First-principles data

Al(CH3)2_ads + RuCl2(CO)3_ads → Al(CH3)2Cl_ads + RuCl(CO)3_ads over Ru(0001) by rev-vdW-DF2 (remark: this method missed its lab check; only an estimate, as no saddle converged) → E$_{TS}$ − E$_{IS}$, with the reactants adsorbed separately as the initial state 0.17 eV
amorphous InGaZnO4, O atom (neighbours Ga at 1.97 Å (which has 5 O), In at 2.06 Å (5 O), Ga at 2.17 Å (5 O), In at 2.22 Å (6 O)), defect-free, quenched sample 8, 1 eV broadening, energy scale calibrated to ZnO's measured peak by LAK with a full core hole on r²SCAN geometries (remark: not checked against measurements; a learned potential made the glass) → absolute height of the 1st of 3 peaks in the oxygen K-edge absorption spectrum 1.38 Mb, O K-edge XAS intensity at the top of peak 2 of 3 (as a cross section) 0.49 Mb, O K-edge XANES peak cross-section (peak 3 of 3) 0.69 Mb
interstitial hydrogen near the SiO$_2$-on-Si$_{0.75}$Ge$_{0.25}$(001) interface, Si$_{0.75}$Ge$_{0.25}$ strained to Si, 5.4 Å into the amorphous SiO2 from interface 1, bonded to 1 O at charge +1, bonded to 1 Si at charge -1 by HSE (remark: one site in one model; shallow levels aren't counted; its depth differs with its charge) → equilibrium charge state with E$_F$ = E$_{VBM}$ of Si$_{0.75}$Ge$_{0.25}$ 1 e, stable charge state at the CBM of Si$_{0.75}$Ge$_{0.25}$ -1 e
SiHF$_3$(ads) → SiF$_3$(ads) + H(ads) on Si-terminated PtSi(011) (axes b < a < c) by optB88-vdW//rev-vdW-DF2 (remark: the same calculation in rev-vdW-DF2 missed its lab check) → reaction barrier measured from the adsorbed reactant 0.47 eV, transition-state energy relative to the gas-phase reactant 0.17 eV